First-principles data

gas-phase dissociation SnMeBr3⁻ → SnMeBr2 + Br⁻
functional: ωB97M-V//ωB97X-D3(BJ)
remark: not checked against measurements
reaction energy for dissociation at 0 K: 1.85 eV

SiI₂CH₂CHCH₂(ads) → SiICH₂CHCH₂(ads) + I(ads) on Si-terminated RhSi(011) (MnP type, axes b < a < c)
functional: optB88-vdW//rev-vdW-DF2
remark: the same calculation in rev-vdW-DF2 missed its lab check; no saddle, as the path falls straight to the products
barrier along the proposed path, relative to the adsorbed reactant: 0.19 eV

AlN(0001), with NH2 on three in four of the top Al atoms and NH3 on the rest, etch step *Al + *NH2 + HCl(g) → *Al-Cl + NH3(g) (HCl turning NH2 into NH3), 1.00 nm² cell
functional: rev-vdW-DF2//r²SCAN+rVV10
remark: not checked against measurements; a better way to the gas may need less; other bonds change too; the polar slab has an unscreened field
desorption energy E_des of the volatile product: 1.93 eV

zinc-blende GaAs (space group F-43m), H on As's site, neutral, H relaxed off the site, like an interstitial beside a vacancy, 1e20 defects/cm³, 300 K, relaxation-time approximation
functional: HSE06 (partly with r²SCAN force constants) + T-matrix and Boltzmann transport
remark: the same calculation in r2SCAN missed its lab check; from a small supercell, whose images affect the defect strongly; rough, as an atom is too loosely held to be harmonic
frequency below which phonons contribute 50% of κL: 1.7 THz
MFP below which phonons contribute 50% of the lattice thermal conductivity: 31 nm

non-crystalline Al₂O₃ layer over a non-crystalline InGa₃Zn₂O₈ underlayer, In atom (bonded to 5 O at 2.07 to 2.46 Å; 0.4 Å into the amorphous InGa3Zn2O8 from the interface) in a stack
functional: PBEsol ΔSCF on HSE06 geometries
remark: atoms' shifts narrowly missed their lab check; one small model of the interface
indium 3d binding energy minus its average over the interior of the amorphous InGa₃Zn₂O₈ layer: 0.11 eV
initial-state In 3d CLS (vs. a-InGa₃Zn₂O₈ interior average): -0.04 eV
screening contribution to the In 3d binding energy shift relative to the average in the amorphous InGa₃Zn₂O₈ interior: 0.15 eV

reaction CaI⁻(g) → Ca(g) + I⁻(g)
functional: ωB97M-V//ωB97X-D3(BJ)
remark: not checked against measurements
reaction energy for dissociation at 0 K: 1.05 eV

gas-phase reaction BBr3 → BBr2 + Br
functional: RPBE//PBE0-D3(BJ)
remark: not checked against measurements
enthalpy change for the reaction at 298 K: 375.6 kJ mol⁻¹

wurtzite zinc oxide (space group P6₃mc), O self-interstitial (Oᵢ), charge 0, C1 but nearly Cs symmetry, atom: the defect's O, with 1 O and 2 Zn as neighbours
functional: r²SCAN
Einstein wavenumber ν̃_E in the stiffest direction with the remaining atoms held fixed: 684 cm-1
Einstein-oscillator wavenumber ν̃_E for one atom vibrating along its second-stiffest axis in an otherwise rigid lattice: 548 cm-1
lowest principal Einstein frequency of the atom with the rest of the lattice held fixed: 195 cm-1

fluorinated (1̄11) surface of monoclinic ZrO₂ with 18.0 F atoms per nm², reaction Zr* + 4 F* + 3 H2(g) → Zr vacancy + ZrH3F(g) + 3 HF(g) at a top Zr atom (originally bonded to already come out onto the surface, 6.4 Å from its site, and has 6 F), restructured surface, 1.33 nm² supercell
functional: RPBE//r²SCAN+rVV10
remark: r2SCAN+rVV10 missed its lab check on which materials etch; the surface has many rebuilt forms, and lower ones may exist; the surface is metastable, as it has a lower form
total reaction energy per atom removed: 7.58 eV

reaction Ru(cymene)(tmm)* → Ru(cyclo[C(CH(CH3)2)CHCHC(CH2)CHCH])(tmm)* + H* on Ru(0001) precovered with 10.1 H per nm², 1.59 nm² cell, cymene: p-cymene, tmm: trimethylenemethane
functional: harmonic transition-state theory on optB88-vdW//rev-vdW-DF2
remark: the same calculation in rev-vdW-DF2 missed its lab check on clean surfaces' barriers; the search may have missed a lower arrangement of the layer; may be too fast, as any rise to the separated fragments isn't counted
base-10 logarithm of the forward reaction rate constant in s⁻¹ at 200 °C: 11.2
base-10 logarithm of the forward reaction rate constant in s⁻¹ at 300 °C: 11.5
base-10 logarithm of the forward reaction rate constant in s⁻¹ at 400 °C: 11.7

gallium zinc oxide (amorphous, 5 Ga per 1 Zn), Ga atom (bonded to 5 O; to 4 O without the defect; 2.56 Å from the defect) at interstitial H (charge -1; as a hydroxyl; nearest metals Ga at 2.6 Å, Zn at 2.7 Å, Ga at 3.1 Å, Ga at 3.2 Å and Ga at 3.3 Å)
functional: HSE06 on r²SCAN geometries
remark: such values missed their lab check; a learned potential made the glass; metals trap two of the electrons, and in HSE06 such forms are almost never as stable as charge +1; includes a lasting rearrangement of the glass
NQCC C_Q for Ga-71: 9.4 MHz

F-terminated amorphous Al₂O₃ (7.2 F nm⁻²), surface F atom (bonded to Al; 0.3 Å above the adsorbate-free surface's top heavy atom) beside intact adsorbed NH3, at a coverage of 0.90/nm²
functional: HSE06 ΔSCF on r²SCAN+rVV10 geometries
remark: its lab check passed, but had no case like this; one small patch, and a learned potential made the glass; the surface is metastable, as it has a lower form; a bond of the surface opens
BE(F 1s) relative to E_vac of the surface prior to adsorption (single-line experimental calibration): 691.37 eV

an isolated pair of neutral He and Mo atoms, lowest electronic state found, the interaction energy over the bare nuclei's repulsion
functional: scalar-relativistic r²SCAN
remark: not checked against measurements
screening function Φ(R = 0.7 Å): 0.0428
screening function Φ(R = 0.8 Å): 0.0310
screening function Φ(R = 0.9 Å): 0.0227
screening function Φ(R = 1 Å): 0.0165
screening function Φ(R = 1.1 Å): 0.0120
screening function Φ(R = 1.2 Å): 0.00885

(0001) face of low quartz (α-SiO₂), terminated by geminal silanols at 9.7 per nm², N atom (in C12H31N4W; bonded to H, 2 C and W; donating an H bond to O) of reacted W(NtBu)2(NMe2)2 (turned into C12H31N4W (with H from the slab, on O)), at a coverage of 0.70/nm²
functional: HSE06 ΔSCF on r²SCAN+rVV10 geometries
remark: its lab check passed, but had no case like this; other products may be lower
BE(N 1s) relative to E_vac of the surface prior to adsorption (single-line experimental calibration): 405.29 eV

reaction Me-amd* → CH3NC(CH3)NCH2* + H* on Ni/Si-terminated NiSi(111), Me-amd: N,N'-dimethylacetamidinate
functional: rev-vdW-DF2
remark: this method missed its lab check
ETS − EIS, with the adsorbed reactant as initial state: 1.38 eV

Al(CH₃)₂Br adsorbed on the Al-terminated Al₃Ta(110) surface
functional: rev-vdW-DF2
shortest Al-Al bond length at the adsorbate/surface interface: 2.69 Å
nearest-neighbour Al_ads–Ta_surf distance: 2.79 Å
nearest-neighbour Br_ads–Al_surf distance: 2.57 Å
nearest-neighbour C_ads–Al_surf distance: 2.15 Å
adsorbate Al–Br bond length: 2.55 Å
maximum Al-C bond length within the adsorbate: 2.30 Å

B2 AlOs
functional: PBEsol + Boltzmann transport
remark: the same calculation in r2SCAN missed its lab check
carrier mean free path of the electrons at 295 K, as the ρλ product over the electron-phonon resistivity: 8.94 nm
λe (current-weighted, T = 295 K): 9.46 nm

asymmetric 93° grain boundary (-1 -1 0)/(4 0 1) in C49 ZrSi2
functional: r²SCAN + Landauer transport
remark: this method missed its lab check on pure metals' clean boundaries
ASR (area-specific resistance): 5.40 fΩ m²
mean reflection coefficient for electrons arriving from the (1̄ 1̄ 0) grain: 62.4 %
mean reflection coefficient for electrons arriving from the (4 0 1) grain: 63.1 %
Landauer conductance per unit area: 0.1163 ×10¹⁵ S/m²

clean CoSi₂(111) surface with Si–Co–Si trilayer termination, Co atom (in C4CoO4; bonded to 4 C, and to Si of the surface; Co-C 1.76 to 1.83 Å, Co-surface Si 2.46 Å) of reacted Co2(CO)8 (split into 2 × C4CoO4 (on Co and Si)), at a coverage of 0.91/nm²
functional: PBEsol ΔSCF on r²SCAN+rVV10 geometries
remark: its lab check passed, but had no case like this; its calibration, in a metal, may not carry over; other products may be lower; less sure for a transition metal in a compound
Co 2p3/2 binding energy (referenced to the Fermi level, calibrated to one measured line): 780.23 eV

the gas-phase ion-pair formation e⁻ + NiH → Ni⁺ + H⁻ + e⁻
functional: PBE0-D3(BJ)//ωB97X-D3(BJ)
remark: not checked against measurements; the double hybrid and the other functionals disagree
thermochemical threshold at 0 K: 9.92 eV

rhombohedral aluminum fluoride, S-for-F substitution (SF)
functional: r²SCAN
remark: this charge state isn't settled
distance between S and its nearest neighbor F in the +1 charge state: 1.80 Å
magnitude of the S displacement from its lattice site for defect charge +1: 0.91 Å
distance between S and its nearest neighbor Al in the 0 charge state: 2.22 Å
magnitude of the S displacement from its lattice site for defect charge 0: 0.70 Å
distance between S and its nearest neighbor Al in the -1 charge state: 2.12 Å
magnitude of the S displacement from its lattice site for defect charge -1: 0.70 Å

pristine RuAl (110) facet, F atom (bonded to C, and to Ru of the surface) of intact adsorbed CF3, at a coverage of 1.00/nm²
functional: RPBE ΔSCF on r²SCAN+rVV10 geometries
remark: not checked against measurements; at best metastable, as a reacted form is lower
F 1s BE shift (after adding the work function of the surface without adsorbates, reference: F attached to H in HF vapor): -4.32 eV

gaseous Ta(SH)2, name: bis(sulfanyl)tantalum
functional: B2GP-PLYP-D3(BJ)//ωB97X-D3(BJ)
remark: not checked against measurements; a ground state's spin is unsure
anion VDE: 1.58 eV

gallium zinc oxide (amorphous, 1 Ga per 1 Zn), H atom (of a hydroxyl; nearest O at 1.008 and 1.51 Å; its O has Ga at 1.90 Å (which has 3 O), Zn at 1.96 Å (4 O)) at interstitial H (charge -1; as a hydroxyl; nearest metals Ga at 2.2 Å, Ga at 2.4 Å, Zn at 2.4 Å, Zn at 2.6 Å and Zn at 2.7 Å)
functional: LAK on r²SCAN geometries
remark: such values missed their lab check, which had only other elements; a learned potential made the glass; metals trap two of the electrons, and in HSE06 such forms are almost never as stable as charge +1; includes a lasting rearrangement of the glass
²H quadrupole coupling constant C_Q: 0.172 MHz
quadrupolar asymmetry: 0.08